Simulation summary

According to HSE06+D3(BJ), h-ditungsten trinitride has a DOS within ~0.2 eV of EF of 0.280 states/eV per atom.
According to r²SCAN+rVV10, the (100) surface of SrCuCrAs2 in I-4m2 (8.0 Å film) has a DOS within ~0.2 eV of EF of 0.335 states/eV per atom, a DOS spin polarization near EF of 99.99 % and a maximum local spin moment of 3.388 μ_B.
At the r2SCAN meta-GGA level, a (0001) slab of Ta₄Mo₃ intermetallic in R3̄m, no. 166 (thickness t = 6.5 Å) (remark: doubtful) shows a DOS within ~0.2 eV of EF of 1.242 states/eV per atom.
According to DFT (PBEsol), the (101) surface of Ta5Nb4Pt in P4/mmm (9.6 Å film) has a DOS within ~0.2 eV of EF of 0.990 states/eV per atom.
According to DFT (PBEsol), a (112̄0) slab of La₂Y₃ intermetallic in R3̄m, no. 166 (thickness t = 5.4 Å) has a DOS within ~0.2 eV of EF of 1.815 states/eV per atom.
According to r2SCAN meta-GGA, Co₃Ni₂Al₅ intermetallic in P4/mmm, no. 123 has a DOS within ~0.2 eV of EF of 0.395 states/eV per atom.
According to DFT (PBEsol), a (001) slab of TiW₂ intermetallic in I4/mmm, no. 139 (thickness t = 9.5 Å) has a DOS within ~0.2 eV of EF of 1.683 states/eV per atom.
According to AM05, ScGe (scandium monogermanide) in I4₁/amd, no. 141 has a DOS within ~0.2 eV of EF of 0.705 states/eV per atom.
According to mTASK, ordered ScSe₀.₅S₀.₅(112̄0) surface in R3m, no. 160 (thickness t = 5.5 Å) has a DOS within ~0.2 eV of EF of 0.472 states/eV per atom.
At the r2SCAN meta-GGA level, a (11-20) film of AgZnGa (about 9 Å thick, with Cu for the outermost Ag) (remark: doubtful) shows a DOS within ~0.2 eV of EF of 0.285 states/eV per atom.
According to r2SCAN meta-GGA, a (112̄0) slab of WCo intermetallic in R3̄m, no. 166 (thickness t = 6.7 Å) has a DOS within ~0.2 eV of EF of 1.012 states/eV per atom, a DOS spin polarization near EF of -14.39 % and a maximum local spin moment of 1.779 μ_B.
At the HSE06 hybrid DFT level, CaSn2 in R-3m shows a DOS within ~0.2 eV of EF of 0.151 states/eV per atom and a mean Fermi velocity ⟨vF⟩ of 5.105 10⁵ m/s.
At the HSE06 hybrid DFT level, Nb₅Mo₄Co intermetallic in P4/mmm, no. 123 shows a DOS within ~0.2 eV of EF of 0.519 states/eV per atom.
At the optB88-vdW level, the (10-10) surface of Y3Ir2AgIn3 in P-62m (13.1 Å film) (remark: doubtful) shows a DOS within ~0.2 eV of EF of 0.574 states/eV per atom.
At the DFT (PBEsol) level, the (110) surface of Nb4VC5 in C2/m (8.8 Å film) shows a DOS within ~0.2 eV of EF of 0.450 states/eV per atom.
According to HSE06 hybrid DFT, MoW₂Ge₂Si₄ in I4mm, no. 107 has a DOS within ~0.2 eV of EF of 0.058 states/eV per atom.
At the rMS-RPBEl level, YScAu2Ge2 in P3m1 shows a DOS within ~0.2 eV of EF of 0.330 states/eV per atom.
According to r2SCAN meta-GGA, a (112̄0) slab of BaIrGa₂ intermetallic in R3̄m, no. 166 (thickness t = 8.6 Å) has a DOS within ~0.2 eV of EF of 0.661 states/eV per atom.
According to r²SCAN+rVV10, the (010) surface of Zr2NiCu in P21/m (8.3 Å film) has a DOS within ~0.2 eV of EF of 0.870 states/eV per atom.
At the r²SCAN+rVV10 level, a (110) slab of FeCoNi₄ intermetallic in Pmm2, no. 25 (thickness t = 6.0 Å) shows a DOS within ~0.2 eV of EF of 0.862 states/eV per atom and a maximum local spin moment of 3.192 μ_B.
According to MGGAC, the (010) surface of AuAl in Pnma (5.3 Å film) has a DOS within ~0.2 eV of EF of 0.278 states/eV per atom.
At the r2SCAN meta-GGA level, a (010) slab of zirconium tantalum carbide ZrTaC₂ in Pmmn, no. 59 (thickness t = 4.6 Å) shows a DOS within ~0.2 eV of EF of 0.380 states/eV per atom.
At the r²SCAN+SOC level, the (010) surface of LaY5Bi6 in C2/m (20.0 Å film) shows a DOS within ~0.2 eV of EF of 0.232 states/eV per atom.
At the DFT (PBEsol) level, a (100) slab of terbium titanium silicide TbTiSi in P4/nmm, no. 129 (thickness t = 4.0 Å) (remark: doubtful) shows a DOS within ~0.2 eV of EF of 3.258 states/eV per atom.